First-principles data

BP2Sb (P-3m1, trigonal)
functional: optB88-vdW
N(E) within ~0.2 eV of E_F: 0.273 states/eV per atom

CGe (Pm, monoclinic), uniaxially strained by -0.5% along [100]
functional: PBE
N(E) within ~0.2 eV of E_F: 0.232 states/eV per atom

S2Ti (P-3m1, trigonal), ε_biax = +3% in the (0001) plane, all other strains zero
functional: GFN1-xTB (tight binding)
remark: doubtful: it relaxed to a cell whose proportions differ from the given one's by over 8%
N(E) within ~0.2 eV of E_F: 0.436 states/eV per atom
Fermi-surface average of v_F: 0.960 10⁵ m/s
E_strained − E_unstrained: 13.32 meV/atom
direction-averaged in-plane stress σ_ip (positive for tension): 3.663 GPa

L12 NbZn3 (Pm-3m, cubic)
functional: r²SCAN
N(E) within ~0.2 eV of E_F: 0.329 states/eV per atom
Fermi-surface average of v_F: 5.715 10⁵ m/s

GaSb (I-4m2)
functional: PBEsol
N(E) within ~0.2 eV of E_F: 0.381 states/eV per atom
Fermi-surface average of v_F: 12.26 10⁵ m/s

Ge2Ni2Pt3Si3 (Cmmm, orthorhombic)
functional: r2SCAN+rVV10
N(E) within ~0.2 eV of E_F: 0.360 states/eV per atom

Ba6O2SnZr (P4/mmm, tetragonal), uniaxially strained by +1% along [001]
functional: PBEsol
N(E) within ~0.2 eV of E_F: 1.180 states/eV per atom

CuIn2 (P-3m1, trigonal), external pressure of 4 GPa
functional: PBE+D3(BJ)
N(E) within ~0.2 eV of E_F: 0.313 states/eV per atom
Fermi-surface average of v_F: 11.22 10⁵ m/s

CuInO2 (P3m1, trigonal), external pressure of 4 GPa
functional: revPBE
N(E) within ~0.2 eV of E_F: 0.434 states/eV per atom
Fermi-surface average of v_F: 1.895 10⁵ m/s

Fe6GaSn (P-6m2, hexagonal), antiferromagnetic order between adjacent (0001) planes
functional: LDA
N(E) within ~0.2 eV of E_F: 1.247 states/eV per atom
spin polarization near the Fermi level: 1.75 %
largest atomic spin magnetic moment: 1.774 Bohr magnetons

N4NbTi2V (Pmmm, orthorhombic), ε_biax = -3% in the (001) plane, all other strains zero
functional: PBEsol
N(E) within ~0.2 eV of E_F: 0.509 states/eV per atom
E_strained − E_unstrained: 43.37 meV/atom
direction-averaged in-plane stress σ_ip (positive for tension): -25.98 GPa

Al2CoRu (P4/mmm, tetragonal), external pressure of 6 GPa
functional: PBEsol
N(E) within ~0.2 eV of E_F: 0.529 states/eV per atom
Fermi-surface average of v_F: 4.094 10⁵ m/s

CoCuAl6 (P-6m2)
functional: LDA
N(E) within ~0.2 eV of E_F: 0.386 states/eV per atom

Pd3Pt3Si2 (Pmmm), on the lattice of Pd3Ni3Si2
functional: BLYP
N(E) within ~0.2 eV of E_F: 0.265 states/eV per atom

CsCl-type LiAg (Pm-3m), -2% uniaxial strain along [110]
functional: PBE
N(E) within ~0.2 eV of E_F: 0.299 states/eV per atom

BP (Fm-3m)
functional: LDA
N(E) within ~0.2 eV of E_F: 0.377 states/eV per atom
Fermi-surface average of v_F: 10.79 10⁵ m/s

GaN (P-6m2, hexagonal)
functional: LDA
N(E) within ~0.2 eV of E_F: 0.297 states/eV per atom
Fermi-surface average of v_F: 5.016 10⁵ m/s

CuNiSe2 (P3m1, trigonal)
functional: LDA
N(E) within ~0.2 eV of E_F: 0.982 states/eV per atom
Fermi-surface average of v_F: 3.685 10⁵ m/s

Co3Cu3NiZn (P-6m2, hexagonal), external pressure of 2 GPa
functional: RPBE
N(E) within ~0.2 eV of E_F: 0.796 states/eV per atom
spin polarization near the Fermi level: -53.97 %
largest atomic spin magnetic moment: 1.527 Bohr magnetons

Al2B2N3Sb (Amm2, orthorhombic)
functional: LDA
N(E) within ~0.2 eV of E_F: 0.186 states/eV per atom

NaGa4 (I4/mmm), -2.4% biaxial strain in the (001) plane
functional: PBEsol
N(E) within ~0.2 eV of E_F: 0.193 states/eV per atom
E_strained − E_unstrained: 7.824 meV/atom
direction-averaged in-plane stress σ_ip (positive for tension): -2.732 GPa

zinc blende GeSn, external pressure of 4 GPa
functional: SCAN
remark: doubtful
N(E) within ~0.2 eV of E_F: 0.014 states/eV per atom

MgZn (P-6m2, hexagonal), +1.5% (0001) biaxial strain
functional: r²SCAN
N(E) within ~0.2 eV of E_F: 0.289 states/eV per atom
Fermi-surface average of v_F: 11.44 10⁵ m/s
E_strained − E_unstrained: 2.496 meV/atom
direction-averaged in-plane stress σ_ip (positive for tension): 1.394 GPa

In2TeSe (P4/mmm), at 1.5 GPa
functional: LDA
remark: doubtful: the k-mesh, or the interpolation on it, may be too coarse
N(E) within ~0.2 eV of E_F: 0.542 states/eV per atom
Fermi-surface average of v_F: 6.271 10⁵ m/s

AuInO2 (R-3m, rhombohedral), uniaxially strained by -3% along [11-20]
functional: WC
N(E) within ~0.2 eV of E_F: 0.148 states/eV per atom

Ba2NbO6Ti (P4/mmm, tetragonal), -1% (110) biaxial strain
functional: SCAN
N(E) within ~0.2 eV of E_F: 0.201 states/eV per atom

Ni3PtSi4 (Pm, monoclinic), -0.5% (100) biaxial strain
functional: PBE
N(E) within ~0.2 eV of E_F: 0.297 states/eV per atom
E_strained − E_unstrained: 0.601 meV/atom
direction-averaged in-plane stress σ_ip (positive for tension): -1.457 GPa

rammelsbergite (As2Ni) (Pnnm, orthorhombic)
functional: WC
N(E) within ~0.2 eV of E_F: 0.408 states/eV per atom

GeInOSc (R-3m, rhombohedral)
functional: r²SCAN
N(E) within ~0.2 eV of E_F: 0.345 states/eV per atom

Mo2N4WZr (P-3m1, trigonal)
functional: PBEsol
remark: doubtful: the k-mesh, or the interpolation on it, may be too coarse
N(E) within ~0.2 eV of E_F: 0.393 states/eV per atom

RbTe2Tl (P63/mmc, hexagonal), cell parameters taken from RbBiTe2
functional: PBE
remark: doubtful
N(E) within ~0.2 eV of E_F: 0.244 states/eV per atom

O6PbRu2Sr (Imm2, orthorhombic)
functional: PBE
N(E) within ~0.2 eV of E_F: 0.415 states/eV per atom
spin polarization near the Fermi level: -38.97 %
largest atomic spin magnetic moment: 1.009 Bohr magnetons